harmonic transition-state theory on r2SCAN+rVV10//rev-vdW-DF2 predicts that Ru(CH₃)Cl₃(a) → RuCl₃(a) + CH₃(a) on the ruthenium (0001) surface (remark: the same calculation in rev-vdW-DF2 missed its lab check on barriers; further bonds break past the saddle) has a log10 k_fwd (s⁻¹) at 200 °C of 8.3, a log10 k_fwd (s⁻¹) at 300 °C of 9.2, a log10 k_fwd (s⁻¹) at 400 °C of 9.8 and a 300 °C reverse rate constant per site at unit coverages, log10(k/s⁻¹) of 9.4. harmonic transition-state theory on r2SCAN+rVV10//rev-vdW-DF2 gives the surface step Ir(CH₂CHCH₂)₂* + H* → Ir(CH₂CHCH₂)* + CH₃CHCH₂* on the (211) face of iridium (remark: the same calculation in rev-vdW-DF2 missed its lab check on barriers) a log10 of the forward reaction rate per site in s⁻¹ at unit coverages and 200 °C of 0.1, a log10 of the forward reaction rate per site in s⁻¹ at unit coverages and 300 °C of 2.4, a log10 of the forward reaction rate per site in s⁻¹ at unit coverages and 400 °C of 4.0 and a 300 °C reverse rate constant per site at unit coverages, log10(k/s⁻¹) of 4.6. harmonic transition-state theory on RPBE//rev-vdW-DF2 gives the reaction CH2NH2* → CH2NH* + H* on Si-terminated ZrSi2(021) (axes c < a < b) a log10 k_fwd (s⁻¹) at 200 °C of 0.7, a log10 k_fwd (s⁻¹) at 300 °C of 2.9, a log10 k_fwd (s⁻¹) at 400 °C of 4.4 and a 300 °C reverse rate constant per site at unit coverages, log10(k/s⁻¹) of 3.6. harmonic transition-state theory on optB88-vdW//rev-vdW-DF2 gives the reaction Si(CH3)2* → SiCH3* + CH3* on Co(0001) (remark: the same calculation in rev-vdW-DF2 missed its lab check on barriers) a log10 k_fwd (s⁻¹) at 200 °C of 6.8, a log10 k_fwd (s⁻¹) at 300 °C of 7.8, a log10 k_fwd (s⁻¹) at 400 °C of 8.5 and a 300 °C reverse rate constant per site at unit coverages, log10(k/s⁻¹) of 7.0. harmonic transition-state theory on optB88-vdW//rev-vdW-DF2 predicts that SiClF(ads) → SiCl(ads) + F(ads) on Si-terminated NiSi₂(111) (remark: the same calculation in rev-vdW-DF2 missed its lab check on barriers) has a log10 k_fwd (s⁻¹) at 200 °C of 5.5, a log10 k_fwd (s⁻¹) at 300 °C of 6.8, a log10 k_fwd (s⁻¹) at 400 °C of 7.6 and a 300 °C reverse rate constant per site at unit coverages, log10(k/s⁻¹) of 5.1. harmonic transition-state theory on r2SCAN+rVV10//rev-vdW-DF2 predicts that the reaction MoO(EtCp)* → MoO* + (EtCp)* on Mo(110) (remark: the same calculation in rev-vdW-DF2 missed its lab check on barriers; the saddle has no imaginary mode on a rigid slab) has a log10 k_fwd (s⁻¹) at 200 °C of 3.0, a log10 k_fwd (s⁻¹) at 300 °C of 4.6, a log10 k_fwd (s⁻¹) at 400 °C of 5.8 and a 300 °C reverse rate constant per site at unit coverages, log10(k/s⁻¹) of 8.5. harmonic transition-state theory on optB88-vdW//rev-vdW-DF2 predicts that the reaction Rh(cod)(Cp)* → Rh(cyclo[CH2CH2CHCHCH2CHCHCH])(Cp)* + H* on Rh(111) precovered with 5.1 O per nm² (1.57 nm² cell, cod: 1,5-cyclooctadiene) (remark: the same calculation in rev-vdW-DF2 missed its lab check on clean surfaces' barriers; may be too fast, as any rise to the separated fragments isn't counted) has a log10 k_fwd (s⁻¹) at 200 °C of 8.1, a log10 k_fwd (s⁻¹) at 300 °C of 9.1 and a log10 k_fwd (s⁻¹) at 400 °C of 9.8. harmonic transition-state theory on optB88-vdW//rev-vdW-DF2 predicts that *AlHCl → *AlH + *Cl on the Al/Ir-terminated IrAl(110) facet (remark: the same calculation in rev-vdW-DF2 missed its lab check on barriers; a bond is so stretched that an adsorbate may be little more than its pieces) has a log10 k_fwd (s⁻¹) at 200 °C of 1.3, a log10 k_fwd (s⁻¹) at 300 °C of 3.2 and a log10 k_fwd (s⁻¹) at 400 °C of 4.5. harmonic transition-state theory on rev-vdW-DF2 predicts that SiH₂Cl* → SiH₂* + Cl* on Cu(111) (remark: this method missed its lab check on barriers) has a log10 k_fwd (s⁻¹) at 200 °C of 9.4, a log10 k_fwd (s⁻¹) at 300 °C of 9.9, a log10 k_fwd (s⁻¹) at 400 °C of 10.3 and a 300 °C reverse rate constant per site at unit coverages, log10(k/s⁻¹) of 10.3. harmonic transition-state theory on rev-vdW-DF2 gives the dissociation of adsorbed SiHCH₃ into adsorbed CH₃ and SiH on the Si-terminated NbSi₂(10-12) surface (remark: this method missed its lab check on barriers) a log10 k_fwd (s⁻¹) at 200 °C of 0.9, a log10 k_fwd (s⁻¹) at 300 °C of 3.0, a log10 k_fwd (s⁻¹) at 400 °C of 4.5 and a 300 °C reverse rate constant per site at unit coverages, log10(k/s⁻¹) of 2.3. harmonic transition-state theory on RPBE//rev-vdW-DF2 gives the reaction Mo((CH3)3CN)2(N(CH3)2)2(NH2)* + H* → Mo((CH3)3CN)2(N(CH3)2)(NH2)* + HN(CH3)2* on Mo/N-terminated β-Mo2N(001) a log10 of the forward reaction rate per site in s⁻¹ at unit coverages and 200 °C of 2.3, a log10 of the forward reaction rate per site in s⁻¹ at unit coverages and 300 °C of 4.2, a log10 of the forward reaction rate per site in s⁻¹ at unit coverages and 400 °C of 5.7 and a 300 °C reverse rate constant per site at unit coverages, log10(k/s⁻¹) of -14.8. harmonic transition-state theory on r2SCAN+rVV10//rev-vdW-DF2 predicts that *SiH₃F → *SiH₃ + *F on the Co/Si-terminated CoSi(100) facet (remark: the same calculation in rev-vdW-DF2 missed its lab check on barriers; the saddle has no imaginary mode on a rigid slab; it probably has a faster way to split; the slab's lower magnetic state isn't used) has a log10 k_fwd (s⁻¹) at 200 °C of 9.4, a log10 k_fwd (s⁻¹) at 300 °C of 9.8, a log10 k_fwd (s⁻¹) at 400 °C of 10.1, a 300 °C reverse rate constant per site at unit coverages, log10(k/s⁻¹) of 8.5 and a base-10 logarithm of the reactive sticking coefficient at 300 °C of 0.0. harmonic transition-state theory on rev-vdW-DF2 predicts that SiBr₃Cl* dissociation into SiBr₂Cl* and Br* on the Si-terminated C49-TiSi₂(021) surface (a < c < b) (remark: this method missed its lab check on barriers; DFT didn't follow the whole path) has a log10 k_fwd (s⁻¹) at 200 °C of 8.2, a log10 k_fwd (s⁻¹) at 300 °C of 9.0, a log10 k_fwd (s⁻¹) at 400 °C of 9.5, a 300 °C reverse rate constant per site at unit coverages, log10(k/s⁻¹) of -3.1 and a base-10 logarithm of the reactive sticking coefficient at 300 °C of -4.6. harmonic transition-state theory on r2SCAN+rVV10//rev-vdW-DF2 gives I atom transfer from adsorbed SiClI₂ to the Si-terminated (112) surface of tetragonal WSi₂, leaving SiClI* (remark: the same calculation in rev-vdW-DF2 missed its lab check on barriers) a log10 k_fwd (s⁻¹) at 200 °C of 12.2, a log10 k_fwd (s⁻¹) at 300 °C of 12.3, a log10 k_fwd (s⁻¹) at 400 °C of 12.3 and a 300 °C reverse rate constant per site at unit coverages, log10(k/s⁻¹) of 7.0. harmonic transition-state theory on rev-vdW-DF2 predicts that the splitting of adsorbed SiHCl into adsorbed SiCl and one hydrogen adatom on the silicon-terminated (10-11) plane of hexagonal MoSi₂ (remark: this method missed its lab check on barriers; an earlier saddle may be higher; no saddle was found on the path) has a log10 k_fwd (s⁻¹) at 200 °C of 13.0, a log10 k_fwd (s⁻¹) at 300 °C of 13.1, a log10 k_fwd (s⁻¹) at 400 °C of 13.1 and a 300 °C reverse rate constant per site at unit coverages, log10(k/s⁻¹) of 8.7. harmonic transition-state theory on rev-vdW-DF2 gives the reaction AlCpCl2* → AlCl2* + (Cp)* on Al/Co-terminated CoAl(110) (remark: this method missed its lab check on barriers) a log10 k_fwd (s⁻¹) at 200 °C of 7.0, a log10 k_fwd (s⁻¹) at 300 °C of 8.2, a log10 k_fwd (s⁻¹) at 400 °C of 9.0, a 300 °C reverse rate constant per site at unit coverages, log10(k/s⁻¹) of 10.3 and a base-10 logarithm of the reactive sticking coefficient at 300 °C of 0.0.